Compound	Space group	Case	Method	ΔH_f [eV/atom]
monoclinic FePb2KO6	No. 6	-	r2SCAN+U	-1.29
triclinic VCr2O6	No. 2	-	r2SCAN+U	-2.19
cubic MoLiRb2Cl6	No. 225	-	r2SCAN+U+rVV10	-1.90
rhombohedral BC6	No. 148	-	DFT (r2SCAN)	0.24
cubic InNi4Tm	No. 216	-	DFT-PBE	-0.41
orthorhombic AlAuY	No. 62	-	DFT (r2SCAN)	-0.89
orthorhombic Ga2CoMn5	No. 31	-	DFT (r2SCAN)	-0.19
orthorhombic Li4CaB2O6	No. 58	-	DFT (r2SCAN)	-2.63
LiSc3C4	Immm	-	DFT (r2SCAN)	-0.47
monoclinic Pd2MnO6	No. 6	-	r2SCAN+U	-0.94
orthorhombic Cs2Se5	No. 19	nonmagnetic calculation	r2SCAN+rVV10	-0.71
ThC7	C2/m	-	DFT (r2SCAN)	-0.07
cubic AlLa3	No. 225	-	DFT-PBE	-0.03
tetragonal GaNiFe2	No. 131	-	DFT-PBE	-0.14
rhombohedral Bi2CuCs5	No. 166	-	DFT (r2SCAN)	-0.42
Ba2BiNbO6	Fm-3m	-	DFT (r2SCAN)	-2.68
cubic IrSc2Li	No. 225	-	DFT (r2SCAN)	-0.69
orthorhombic Pa2MgO6	No. 71	-	r2SCAN+U	-3.76
Zn2CrO4	Fd-3m	-	r2SCAN+U	-1.76
monoclinic OsNiNaO4	No. 13	-	r2SCAN+U	-1.37
A15 OsNb3	No. 223	-	DFT (r2SCAN)	-0.31
cubic Cr4GaS8	No. 216	-	DFT (r2SCAN)	-0.95
tetragonal Fe2SrSe4	No. 87	-	r2SCAN+rVV10	-0.91
rhombohedral magnesium hexafluorostannate (MgSnF6)	No. 148	-	DFT-PBE	-2.89